First-principles data

compound & symmetry & system & functional & remark & result \\
\hline
glassy In₂O₃ & - & In atom (bonded to 6 O; 3.92 Å from the defect) at an O vacancy holding one H (charge +1; as H on metal; the missing O was bonded to 4 In; nearest metals In at 1.9 Å, In at 2.2 Å, In at 2.3 Å, In at 2.5 Å and In at 3.7 Å) & HSE06 on r2SCAN geometries & such values missed their lab check, which had only other elements; a learned potential made the glass & C_Q(¹¹⁵In) -143 MHz \\
slab model of the orthorhombic Pca21 ZrO₂ (111) surface (free-standing, 10 cation layers) & - & polar axis c, with 1 × (F⁻ added on the positive face and O replaced by F on the negative face) per 46 Å² cell & r2SCAN+rVV10 & not checked against measurements & mean cation–anion bond length in cation layer 1 (numbered from the positively polarized face) 2.139 Å; mean cation–anion bond length in cation layer 2 (numbered from the positively polarized face) 2.148 Å; mean cation–anion bond length in cation layer 3 (numbered from the positively polarized face) 2.149 Å; mean cation–anion bond length in cation layer 4 (numbered from the positively polarized face) 2.148 Å; mean cation–anion bond length in cation layer 5 (numbered from the positively polarized face) 2.148 Å; mean cation–anion bond length in cation layer 6 (numbered from the positively polarized face) 2.148 Å \\
clean Mo(110) & - & reaction [O]* + MoO2Cl2 → Cl* + [O]MoO2Cl* at a full inhibitor layer of pivalic acid (bound by tBuCOOH → C5H9O* + O* + ½ H2; 2.6 per nm²), 1.54 nm² cell, gas at 10 Pa & transition-state theory on optB88-vdW//r2SCAN+rVV10 & not checked against measurements; from a constrained structure, not a true saddle; the product can fall back, so it assumes a further step that takes 1 s; the top may be a constrained point on the way into the layer; with estimated vibrations & log10 of the site-normalized net reaction rate in s⁻¹ at 250 °C, with competing channels neglected -4.2; log10 of the site-normalized net reaction rate in s⁻¹ at 400 °C, with competing channels neglected -6.4; log10 of the site-normalized net reaction rate in s⁻¹ at 550 °C, with competing channels neglected -7.8 \\
clean Ru(0001) & - & surface Ru atom (bonded to 9 Ru, and to C of the adsorbate; level with the adsorbate-free surface's top heavy atom) beside the adsorbed product of the step ZnEt2 → ZnEt* + Et*, coverage 0.99 per nm² & r2SCAN on r2SCAN+rVV10 geometries & the product may have lower forms & net Bader charge of the ruthenium atom in the ground state 0.10 e; final-state Bader charge of Ru, including the core-hole charge -0.20 e \\
reaction Al(acac)* → Al* + acac* on Al/Rh-terminated RhAl(110) & - & acac: acetylacetonate & optB88-vdW//rev-vdW-DF2 & this method puts whole depositions too far uphill & reaction energy E_rxn, non-interacting separate adsorbates 1.56 eV \\
Al₂Cu & I4/mcm, no. 140 & unsupported (110) film with a thickness of 0.57 nm, made, 5 atomic layers, both faces Al-terminated and cut 1.35 Å above the next Al layer, with 4.9 O atoms/nm² adsorbed in an ordered layer on the top face, 300 K, current along [001] & PBEsol on rescaled r2SCAN geometries & not checked against measurements & ballistic conductance per unit width for a Fermi level shift of -0.2 eV 2.31 G₀/nm; ballistic conductance per unit width for a Fermi level shift of -0.1 eV 2.59 G₀/nm; ballistic conductance per unit width for a Fermi level shift of +0.1 eV 3.99 G₀/nm; ballistic conductance per unit width for a Fermi level shift of +0.2 eV 4.68 G₀/nm \\
amorphous phase of In-Ga-Zn-O with 4:1:1 cation stoichiometry & - & O atom (of a hydroxyl; neighbours Ga at 1.96 Å (which has 4 O), In at 2.28 Å (5 O), In at 2.35 Å (5 O); H at 0.972 Å; 0.97 Å from the defect) at interstitial H (charge +1; as a hydroxyl; nearest metals Ga at 2.4 Å, In at 2.7 Å, In at 2.7 Å, Ga at 2.9 Å and Ga at 3.1 Å) & HSE06 ΔSCF on r2SCAN geometries & a learned potential made the glass; without the cell's charged background, about 0.2 eV higher per unit of positive charge & O 1s core-level binding energy shift relative to the O average in the defect-free film 2.39 eV \\
gas-phase dissociative electron attachment e⁻ + ZnCl(OiPr) → ZnCl + OiPr⁻ & - & - & PBE0-D3(BJ)//ωB97X-D3(BJ) & not checked against measurements & thermochemical threshold at 0 K 1.78 eV \\